DFT results

transition-state theory on rev-vdW-DF2//r2SCAN+rVV10 run on W(110) (clean surface), reaction Ru(EtCp)2 → C14H17Ru* + H* (by C-H scission; Ru(EtCp)2 = bis(ethylcyclopentadienyl)ruthenium) at a full inhibitor layer of acetylacetone (enol) (bound by Hacac → C5H7O2* + ½ H2; 2.7 per nm²), less one molecule per cell,, lateral cell area 1.48 nm², under 10 Pa of gas (remark: not checked against measurements; a spectator ligand has slipped on or left its metal; assumes that the H is carried off; with estimated vibrations) finished: base-10 logarithm of the per-site net rate in s⁻¹ at 150 °C, assuming no competing reactions = 4.2, base-10 logarithm of the per-site net rate in s⁻¹ at 250 °C, assuming no competing reactions = 4.1, base-10 logarithm of the per-site net rate in s⁻¹ at 350 °C, assuming no competing reactions = 4.1
transition-state theory on HSE06-D3(BJ)//r2SCAN+rVV10 run on amorphous HfO₂ with 6.7×10¹⁴ OH/cm², reaction O-H* + Hf(NMe2)4 → O-Hf(NMe2)3* + HNMe2 (Hf(NMe2)4 = tetrakis(dimethylamido)hafnium) at a full inhibitor layer of hexamethyldisilazane (bound by SiMe3(NHSiMe3) + H* → SiC3H9* + SiC3H11N; 2.5 per nm²), lateral cell area 1.19 nm², under 10 Pa of gas (remark: not checked against measurements; a surface atom is drawn up, over an unknown barrier; one patch of a glass that a learned potential made; the top may be a constrained point on the way into the layer; with estimated vibrations) finished: base-10 logarithm of the per-site net rate in s⁻¹ at 150 °C, assuming no competing reactions = -13.6, base-10 logarithm of the per-site net rate in s⁻¹ at 250 °C, assuming no competing reactions = -12.1, base-10 logarithm of the per-site net rate in s⁻¹ at 350 °C, assuming no competing reactions = -11.0